{"formula": "amorphous Si87Al13 oxynitride with 61% N", "xc": "r2SCAN+rVV10", "remark": "a learned potential made the glass", "harmonic specific heat at 100 K [kJ/(kg K)]": 0.187, "harmonic specific heat at 150 K [kJ/(kg K)]": 0.341, "harmonic specific heat at 200 K [kJ/(kg K)]": 0.482, "harmonic specific heat at 250 K [kJ/(kg K)]": 0.604, "harmonic specific heat at room temperature [kJ/(kg K)]": 0.707, "harmonic specific heat at 400 K [kJ/(kg K)]": 0.862}
{"formula": "a-Zr18.5Hf13Ba2.7O65.8", "xc": "r2SCAN+rVV10", "remark": "a learned potential made the glass", "harmonic specific heat at 500 K [kJ/(kg K)]": 0.412, "harmonic specific heat at 600 K [kJ/(kg K)]": 0.425}
{"formula": "a-Ta12.5Zr12.5Ge6.2O68.8", "xc": "r2SCAN+rVV10", "remark": "a learned potential made the glass", "harmonic specific heat at 100 K [kJ/(kg K)]": 0.153, "harmonic specific heat at 150 K [kJ/(kg K)]": 0.231, "harmonic specific heat at 200 K [kJ/(kg K)]": 0.291, "harmonic specific heat at 250 K [kJ/(kg K)]": 0.336, "harmonic specific heat at room temperature [kJ/(kg K)]": 0.371, "harmonic specific heat at 400 K [kJ/(kg K)]": 0.416}
{"formula": "amorphous Si65Al23Ba12 oxynitride with 19% N", "xc": "r2SCAN+rVV10", "remark": "a learned potential made the glass", "harmonic specific heat at 500 K [kJ/(kg K)]": 0.791, "harmonic specific heat at 600 K [kJ/(kg K)]": 0.840}